Q: What does DFT-PBEsol give for ordered CdS0.8Se0.2 [Cm] (+2% isotropic strain within the (010) plane)?
A: The electron band mass is 0.09 m₀.

Task: estimate the DFT (LDA) result for GeBi4Te7 [P-3m1].
Answer: computed Eg (direct) 0.405 eV
Experiment gives GeBi4Te7 (P-3m1) a band gap of 0.21 eV (electrical resistivity).